Computed values

With r2SCAN+rVV10, we obtain for C$_{6}$H$_{16}$Br$_{6}$N$_{4}$O$_{4}$Re in P$\bar{1}$ a G-modulus of 7.5 GPa, a Young's modulus of elasticity of 19.7 GPa, a Poisson's ratio σ of 0.31, a density of 3.11 g cm⁻³, a bulk modulus B of 16.5 GPa and an elastic anisotropy (universal index) of 3.3.
With r2SCAN+U, we obtain for Ti$_{5}$Li$_{7}$O$_{12}$ in P1 an effective density of states for holes at T = 300 K of 1.3e+20 cm⁻³ and a splitting between the top valence band and the next same-spin band of 0.33 eV.
Calculations on SnAuYSe$_{3}$ in Pnma with r2SCAN+rVV10 yield an energy above the ground-state hull of 93 meV atom⁻¹, an atomization energy per atom of 4.30 eV atom⁻¹, a density of 6.79 g cm⁻³ and a SOC-corrected formation energy of -1.001 eV atom⁻¹.
With r2SCAN meta-GGA, we obtain for Al$_{2}$Rh$_{2}$Mg in P4/mbm a hyperbolic spectral bandwidth Δ(ħω) of 0.00 eV and a mean interband ε″ (800–2500 nm) of 26.